First-principles data

Crystal & Symmetry & Method & Remark & Thermoelectric power of the undoped crystal along its least conducting principal axis at 300 K [uV/K] & Thermoelectric power of the undoped crystal along its least conducting principal axis at 600 K [uV/K] & Thermoelectric power of the undoped crystal along its least conducting principal axis at 900 K [uV/K] \\
\hline
AuGe$_2$S$_2$ & C2/m & r2SCAN with spin–orbit coupling & The undoped crystal's own electrons and holes change the coefficient by 10 μV/K or more up to 10²¹ per cm³ at 300 K, up to 10²¹ at 600 K and up to 10²¹ at 900 K, and the second set's often at heavier doping and lower temperature too. Those values hang on the overlap, and on giving electrons and holes the same relaxation time. r2SCAN can close a real gap. HSE06 gives these bands no gap & 48 & 69 & 74 \\